Simulation summary

PET-OMat-S (machine-learned potential) gives Ni4AgSe8 in F-43m a lowest optical phonon at the zone centre (negative if imaginary) of 79.11 cm⁻¹. PET-OMat-S (machine-learned potential) predicts that Au7Pt in I4/mmm has a lowest optical phonon at the zone centre (negative if imaginary) of 56.79 cm⁻¹. MACE-MPA-0 (machine-learned potential) predicts that BaLaFeTiO6 in I-4 (remark: not the ground state) has a lowest optical phonon at the zone centre (negative if imaginary) of -85.57 cm⁻¹. r²SCAN gives NbPt in Pnma a lowest optical phonon at the zone centre (negative if imaginary) of 35.82 cm⁻¹. HISS gives K2Li2HfS4 in C2/m a lowest optical phonon at the zone centre (negative if imaginary) of 75.73 cm⁻¹. EAM (force field) predicts that W4Pd5Pt3 in C2 has a lowest optical phonon at the zone centre (negative if imaginary) of 51.63 cm⁻¹. PET-OMAD-S (machine-learned potential) gives TiPt3Ag2 in Cmmm a lowest optical phonon at the zone centre (negative if imaginary) of 87.78 cm⁻¹. PET-OMat-S (machine-learned potential) gives Hg3Sn2S2Te3 in R3m a lowest optical phonon at the zone centre (negative if imaginary) of -63.26 cm⁻¹.